## MeSH adsorbed on amorphous SiO2 with 4.1 F per nm², coverage 0.69 per nm², intact
r2SCAN+rVV10 results
remark: one small patch, and a learned potential made the glass; the surface is metastable, as it has a lower form
substrate deformation energy E_def,sub: 0.02 eV
energy cost of distorting the adsorbate from its free geometry to its adsorbed geometry: 0.00 eV
E_int between the deformed adsorbate and surface: -0.39 eV
non-local van der Waals contribution to the adsorption energy: -0.22 eV
change in zero-point vibrational energy on adsorption: 0.03 eV
maximum harmonic frequency of the adsorbate: 3142 cm-1